Simulation summary

At the r²SCAN+rVV10 level, Li2MoS4 (I-42m) shows a volumetric mass density of 2.384 g/cm^3, a ⟨d$_{NN}$⟩ of 2.273 angstrom, a cell length a of 6.026 angstrom, a c lattice constant of 9.134 angstrom and an average distance from the Mo site to its 4 nearest neighbors of 2.191 angstrom. At the r²SCAN+D3(BJ) level, Ca$_{7}$Bi$_{3}$O$_{2}$ (I4/mmm) (+0.8% (001) biaxial strain) shows a DOS near E$_{F}$ (about ±0.4 eV) of 0.405 states/eV per atom, an elastic strain energy of 0.768 meV atom⁻¹ and an avg. in-plane stress (+ = tension) of 0.585 GPa.